Computed values

gaseous Si(vinyl)Cl2, name: dichloro(vinyl)silicon
functional: ωB97M-V without VV10//ωB97X-D3(BJ)
dipole moment μ: 2.04 D

isolated neutral Sr–In atom pair, lowest electronic state found, positive when In carries the partial positive charge
functional: scalar-relativistic r²SCAN
μ(R = 0.7 Å): -4.91 D
μ(R = 0.8 Å): -5.73 D
μ(R = 0.9 Å): -6.07 D
μ(R = 1 Å): -6.64 D
μ(R = 1.1 Å): -7.23 D
μ(R = 1.2 Å): -7.72 D

gaseous Cu(hfac)(vtms), hfac: hexafluoroacetylacetonate, vtms: vinyltrimethylsilane, SiC5H12
functional: ωB97X-D3(BJ)
μ: 4.08 D

gaseous TaHF, name: fluorohydridotantalum
functional: ωB97M-V without VV10//ωB97X-D3(BJ)
remark: a ground state's spin is unsure
dipole moment μ: 1.45 D

isolated neutral Co–Mo atom pair, lowest electronic state found, positive when Mo carries the partial positive charge
functional: scalar-relativistic r²SCAN
μ(R = 1.2 Å): 2.21 D
μ(R = 1.3 Å): 1.11 D
μ(R = 1.4 Å): 1.13 D
μ(R = 1.5 Å): 1.16 D
μ(R = 1.6 Å): 1.18 D
μ(R = 1.8 Å): 1.26 D

gaseous GePhCl3, name: trichloro(phenyl)germane
functional: ωB97M-V without VV10//ωB97X-D3(BJ)
dipole moment μ: 3.51 D

isolated neutral Cs–Bi atom pair, lowest electronic state found, positive when Bi carries the partial positive charge
functional: scalar-relativistic r²SCAN
μ(R = 0.9 Å): 0.22 D
μ(R = 1 Å): -1.18 D
μ(R = 1.1 Å): -2.32 D
μ(R = 1.2 Å): -3.30 D
μ(R = 1.3 Å): -4.07 D
μ(R = 1.4 Å): -4.61 D

gaseous ZrBr(NMe2)3
functional: PBE0-D3(BJ)
molecular dipole moment: 3.58 D
E_HOMO: -6.46 eV
computed E_LUMO − E_HOMO: 6.06 eV
ZPE: 643.2 kJ/mol
standard entropy S° at 298 K: 564 J/(mol K)
ω of the strongest IR band (harmonic): 2977 cm^-1

gaseous CHF3, name: trifluoromethane
functional: ωB97M-V without VV10//ωB97X-D3(BJ)
dipole moment μ: 1.62 D
isotropic static electronic polarizability: 2.80 Å³

an isolated pair of neutral Zn and Tl atoms, lowest electronic state found, positive if the Tl end is positive
functional: scalar-relativistic r²SCAN
μ(R = 0.8 Å): -1.08 D
μ(R = 0.9 Å): -0.04 D
μ(R = 1 Å): 0.00 D
μ(R = 1.1 Å): -0.39 D
μ(R = 1.2 Å): -0.20 D
μ(R = 1.3 Å): -0.03 D

gaseous CH3CHF, name: 1-fluoroethyl radical
functional: ωB97M-V without VV10//ωB97X-D3(BJ)
dipole moment μ: 1.64 D

gaseous In(EtCp)Me, name: (ethylcyclopentadienyl)(methyl)indium
functional: ωB97M-V without VV10//ωB97X-D3(BJ)
dipole moment μ: 0.87 D

isolated neutral Ne–Zr atom pair, lowest electronic state found, positive when Zr carries the partial positive charge
functional: scalar-relativistic r²SCAN
μ(R = 0.2 Å): 2.24 D
μ(R = 0.25 Å): 2.57 D
μ(R = 0.3 Å): 3.02 D
μ(R = 0.35 Å): 3.37 D
μ(R = 0.4 Å): 3.55 D
μ(R = 0.45 Å): 3.52 D

gaseous InMe(OH), name: hydroxo(methyl)indium
functional: ωB97M-V without VV10//ωB97X-D3(BJ)
dipole moment μ: 1.98 D

gaseous MoO2(OH)2
functional: PBE0-D3(BJ)
molecular dipole moment: 2.44 D
E_HOMO: -9.25 eV
computed E_LUMO − E_HOMO: 7.00 eV
ZPE: 87.0 kJ/mol
standard entropy S° at 298 K: 337 J/(mol K)
ω of the strongest IR band (harmonic): 3900 cm^-1

isolated neutral P–Te atom pair, lowest electronic state found, positive when Te carries the partial positive charge
functional: scalar-relativistic r²SCAN
μ(R = 0.6 Å): -0.64 D
μ(R = 0.7 Å): 1.79 D
μ(R = 0.8 Å): 2.50 D
μ(R = 0.9 Å): 2.32 D
μ(R = 1 Å): 1.90 D
μ(R = 1.1 Å): 1.47 D